Simulation summary

According to ωB97M-V//r2SCAN+rVV10, the etch step (*O)Si(CH3)3 + HF(g) + H2O(g) → *OH + H2O(g) + SiF(CH3)3(g) (HF breaking the last Si-O back bond, with H2O as the proton's relay) on trimethylsilyl-passivated SiO2 (101) surface (α-cristobalite model) with 2.4 ≡Si-O-SiMe3 and 2.4 OH per nm² (periodic surface cell, 1.63 nm² in area) (remark: r2SCAN+rVV10 missed its lab check on barriers) has a forward activation barrier starting from the adsorbed reactant of 1.71 eV, a transition-state energy vs. reactants at infinite separation of 0.38 eV and an activation energy of the reverse reaction, measured from the adsorbed products of 1.56 eV.